Computed values

Mg2Zn2S3Te [Cm], Al substituting for Mg (next to 2 S and 2 Te), 25% Al
functional: r²SCAN
unit-cell parameter a: 13.24 Å
unit-cell edge length b: 4.099 Å
cell parameter along the c axis: 6.971 Å
mean dopant–neighbour distance over the 4 closest atoms: 2.455 Å
relative variation of the volume per atom: -0.122 %

CrB-type ScGa, (100)-oriented surface, d_slab = 11.9 Å
functional: HISS
electron work function: 3.86 eV

Na2BaMgP2O8 [P-3], S substituting for O (5-fold site), 1 in 24
functional: r²SCAN
substitutional energy: 3.36 eV

tetragonal strontium hafnium oxide [I4/mcm], Lu at the Hf position (LuHf), sublattice concentration 1/6
functional: GGA-PBEsol
remark: doubtful: the moment doesn't fit the electron count, so bands are partly filled on this k-mesh
total magnetic moment per cell: 0.711 Bohr magnetons
max. atomic spin moment m_s: 0.126 Bohr magnetons

LaCu2F6 [C2/m], (010) surface, 8.1 Å film
functional: HISS
net spin moment: 0.11 μB per atom

HfZrNb2S8 [C2/m], neutral antisite Zr on the Nb sublattice (ZrNb), 24 atoms/cell
functional: HSE06+D3(BJ)
N(E) within ~0.4 eV of E_F: 0.245 states/eV per atom

ScZrRuFe [F-43m], (110)-oriented surface, d_slab = 6.7 Å
functional: HSE03
remark: doubtful: it includes the strain energy of another functional's geometry
surface energy: 1.47 J/m2

orthorhombic EuCrO3, (001)-oriented surface, d_slab = 8.0 Å
functional: HSE
remark: not the ground state
max. atomic spin moment m_s: 6.101 Bohr magnetons

YAgSn [P63mc], (10-10)-oriented surface, d_slab = 12.1 Å
functional: GGA-PBEsol
electron work function: 4.59 eV

Hf3S2Se2Te2 [C2]
functional: HSE06+D3
cell volume per atom: 27.0 Å³ per atom

MoVS3Se, I at the S position (I_S) (site 2 of 3) in a sheet, doped with 5.56% iodine
functional: r²SCAN
distance between the outermost atomic planes: 3.586 Å
mean dopant–neighbour distance over the 3 closest atoms: 2.771 Å
relative change in area per atom: 1.086 %

silver tetrabromomercurate(II) [I-4]
functional: GGA-PBEsol
cell volume per atom: 30.4 Å³ per atom

IrSnS4 [P2/m]
functional: r²SCAN-L
remark: doubtful: it includes the strain energy of another functional's geometry
formation energy from the elements: -0.45 eV/atom

CsAuH3 [I4/mmm], (100) surface, 12.5 Å film
functional: HSE
surface energy: 0.12 J/m2

GeSi3C3Sn [C2], neutral antisite Sn on the Si sublattice (SnSi) (next to 2 C), 32 atoms/cell
functional: HSE
computed largest energy gap near the Fermi level: 0.785 eV
computed occupied-unoccupied gap: 0.785 eV

Hf4CuP [P4/mcc], Ni at the Cu position (NiCu), sublattice concentration 1/4
functional: r²SCAN
unit-cell parameter a: 6.412 Å
cell parameter along the c axis: 5.252 Å
mean dopant–neighbour distance over the 10 closest atoms: 2.718 Å
relative variation of the volume per atom: -0.366 %